Calculated properties

- NaMn4O8 (F-43m): r2SCAN meta-GGA cell volume per atom 11 Å³ per atom
- NiLi2S2 (P-3m1): r2SCAN+rVV10 maximum local magnetic moment 1.48 Bohr magnetons, μ_0M 0.00 T, magnetic energy difference ΔE = E_other − E_FM (lowest-energy other order) -7 meV per magnetic atom
- Sr2H3Cl (P-3m1): G0W0 with the Bethe-Salpeter equation (from r2SCAN) theoretical G0W0+BSE optical gap 3.82 eV, lowest zero-momentum exciton energy E_X (G0W0/BSE) 3.82 eV, theoretical E_b of the optical-gap exciton 0.26 eV
- BiYS3 (Pnma): HSE06 hybrid DFT theoretical band gap 2.4 eV